Fr2ZnCdAs2 (Amm2, no. 38) by GGA-PBEsol => cell parameter a 11.76 Å, unit-cell parameter b 4.423 Å, c-axis length 7.617 Å, volumetric mass density 6.486 g/cm³, average distance from each atom to its closest neighbor 2.978 Å, average distance from As to its 3 nearest neighbors 2.546 Å
fct CoPt, substitutional manganese impurity at the platinum site (Mn_Pt), doped with 6.25% manganese by r²SCAN => cell parameter a 2.670 Å, c-axis length 3.734 Å, mean dopant–neighbour distance over the 12 closest atoms 2.644 Å, ΔV_atom/V_atom -0.207 %